Compound  System  Functional  Remark  Maximum over 15 sites of the intensity-weighted mean energy of the O K-edge absorption in the 528–548 eV range, with 1 eV broadening and calibration to the measured ZnO peak [eV]  1σ of the O K-edge XANES centroid (N = 15 sites) [eV]  O K-edge XANES onset energy shift with respect to the same atom in the defect-free host, 15-site average [eV]  Chemical shift of the O K absorption edge onset relative to the same atom with no defect (bottom of the range over 15 sites) [eV]  Highest value over 15 sites of the oxygen K-edge X-ray absorption onset shift, referenced to the same atom without the defect [eV]  Spread (1 s.d.) of the X-ray absorption onset shift at the oxygen K edge among 15 sites [eV]
a-InGaZnO$_4$ (low density, 4.75 g/cc)  O atom (of those within 4 Å) whose 1s level changes most at an O vacancy (charge +2)  r2SCAN with half a core hole  such values missed their lab check; a learned potential made the glass; some sites include a lasting rearrangement of the glass  539.22  0.32  -0.15  -1.02  0.82  0.49